First-principles data

Cu(acac)2 adsorbed on Al/Cu-terminated θ-CuAl2(101), acac: acetylacetonate | optB88-vdW//rev-vdW-DF2 (remark: the same calculation in rev-vdW-DF2 missed its lab check; some starts fell apart, so it may be short-lived) | adsorption energy (negative values indicate binding): -4.74 eV | formation energy relative to Cu(s), CH₄(g), H₂O(g) and H₂(g): 6.78 eV
α-cristobalite SiO₂(101) with 4.9 Q3 silanols (single Si-OH) per nm², reaction O-SiHMe2* + O3 → O-SiHMe(OOOMe)* (oxidant's insertion; following O-H* + SiH2Me2 → O-SiHMe2* + H2; the grafted Si is bonded to one O of the surface), A = 1.63 nm² per surface cell | rev-vdW-DF2//r2SCAN+rVV10 (remark: not checked against measurements; other bonds change too) | reaction energy ΔE, separated reactants → product: -2.80 eV
(111) face of bare silver, ordered monolayer of the thiol C7H8S (R-SH → RS* + ½ H2, R = benzyl), 4.63 molecules/nm², 2 per cell | BEEF-vdW on rev-vdW-DF2 geometries (remark: not checked against measurements; without the metal adatoms that real thiolates bind) | reaction energy per molecule relative to the uncoated surface and gas-phase molecules (negative = favorable): -0.69 eV
Si(110), with one F on each top Si atom, etch step (*Si)(*SiF)SiF2 + H(g) → (*SiF)SiHF2 + *Si• (H• breaking the Si-Si back bond; once the site has reacted with 1 F2), 1.25 nm² cell | HSE06-D3(BJ)//r2SCAN+rVV10 (remark: its k-points omit Γ, so the gap may be too wide) | calculated gap between the highest occupied and lowest unoccupied levels of the thin slab before reaction, including surface states: 2.45 eV | slab HOMO energy vs. vacuum before the reaction step: -7.45 eV | pre-reaction lowest unoccupied energy level of the slab with respect to vacuum: -4.99 eV | calculated thin-slab band gap including surface states after the reaction step and removal of any gaseous product: 1.55 eV | highest occupied eigenvalue of the reacted slab, referenced to the vacuum level, with no gas-phase products present: -6.89 eV | E_LUMO of the reacted slab (E_vac = 0, any gas product removed): -5.34 eV